{"formula": "C18H15CrNO3", "sg": "P-1", "case": "N vacancy, in equilibrium with the phases into which the crystal would decompose", "xc": "r2SCAN+rVV10 with HSE06 band edges", "formation energy with Fermi level in mid gap [eV]": 1.46}
{"formula": "LaSbTe", "sg": "P4/nmm", "case": "(101) facet, Te termination above Sb", "xc": "r2SCAN+rVV10", "tensile surface stress averaged over directions [N/m]": 1.1}